First-principles data

With r²SCAN, we obtain for BiRu2Y5 (space group I4/mcm) a mean Bader effective charge QB of Y of 1.36 e, a mean Bader effective charge QB of Ru of -2.42 e and a mean Bader effective charge QB of Bi of -1.99 e.
With r²SCAN, we obtain for La2Pt4Si3Ti (space group P-4m2) a mean Bader effective charge QB of La of 1.59 e, a mean Bader effective charge QB of Ti of 1.37 e, a mean Bader effective charge QB of Pt of -1.58 e and a mean Bader effective charge QB of Si of 0.59 e.
Calculations on Ni2NpO8Pd (space group Cmmm) with r²SCAN+U yield a mean Bader effective charge QB of Ni of 1.47 e, a mean Bader effective charge QB of Pd of 1.61 e, a mean Bader effective charge QB of Np of 2.85 e and a mean Bader effective charge QB of O of -0.93 e.
With r²SCAN+rVV10, we obtain for Bi2Ca2Zn (space group P2_1/c) a mean Bader effective charge QB of Ca of 1.40 e, a mean Bader effective charge QB of Zn of 0.03 e and a mean Bader effective charge QB of Bi of -1.42 e.
With r²SCAN, we obtain for AsPSnZn (space group I2_12_12_1) a mean Bader effective charge QB of Zn of 0.63 e, a mean Bader effective charge QB of Sn of 0.93 e, a mean Bader effective charge QB of As of -0.70 e and a mean Bader effective charge QB of P of -0.85 e.
With r²SCAN+U, we obtain for Ca5Mn8O13 (space group R3m) a mean Bader effective charge QB of Ca of 1.51 e, a mean Bader effective charge QB of Mn of 1.48 e and a mean Bader effective charge QB of O of -1.49 e.
With r²SCAN, we obtain for Ge6Ru7Y4 (space group Im-3m) a mean Bader effective charge QB of Y of 1.71 e, a mean Bader effective charge QB of Ru of -0.62 e and a mean Bader effective charge QB of Ge of -0.42 e.
With r²SCAN, we obtain for Au6Ga2Mn (space group C2/c) a mean Bader effective charge QB of Mn of 1.06 e, a mean Bader effective charge QB of Au of -0.42 e and a mean Bader effective charge QB of Ga of 0.74 e.